DFT results

formula, system, method, remark, core-level As 3d binding-energy shift (relative to the same atom without the defect) [eV]
Al2O3/In0.5Ga0.5As(001) stack (As-terminated substrate), "As atom (bonded to 1 H at 1.52 Å, 1 Ga at 2.45 Å and 2 In at 2.60 to 2.61 Å; bonded to the added H; 9.4 Å into the In0.5Ga0.5As from the other interface) at As on Ga's site with added H (charge +1; 8.8 Å into the In0.5Ga0.5As from the interface) in a stack", HSE06 ΔSCF, atoms' shifts narrowly missed their lab check; one small model of the interface; the alloy is an ordered stand-in, 0.07